1. monoclinic indium nitrate [Cc], hole transport: HSE06+SOC (remark: The holes are so heavy that they may hop rather than move in bands, which the calculation assumes) maximum PF/τ at 300 K 6.1 ×10¹⁰ W/(m K² s), maximum PF/τ at 600 K 4.9 ×10¹⁰ W/(m K² s), maximum PF/τ at 900 K 4.3 ×10¹⁰ W/(m K² s)
2. monoclinic BaSnO2 [P21/c], n-type conduction: r2SCAN+SOC maximum PF/τ at 300 K 5.6 ×10¹⁰ W/(m K² s), maximum PF/τ at 600 K 16 ×10¹⁰ W/(m K² s), maximum PF/τ at 900 K 28 ×10¹⁰ W/(m K² s)
3. tetragonal GeSiO4 [I-4], n-type conduction: r2SCAN+SOC maximum PF/τ at 300 K 3.0 ×10¹⁰ W/(m K² s), maximum PF/τ at 600 K 8.4 ×10¹⁰ W/(m K² s), maximum PF/τ at 900 K 15 ×10¹⁰ W/(m K² s)
4. GaAlP2 [P-4m2], electrons: HSE06+SOC maximum PF/τ at 300 K 11 ×10¹⁰ W/(m K² s), maximum PF/τ at 600 K 38 ×10¹⁰ W/(m K² s), maximum PF/τ at 900 K 80 ×10¹⁰ W/(m K² s)